First-principles data

compound, symmetry, system, theory, ΔE_sub [eV]
TiNb2Sb, P42/mmc, "Sn substituting for Sb, 1 in 8", HSE06 hybrid DFT, 0.62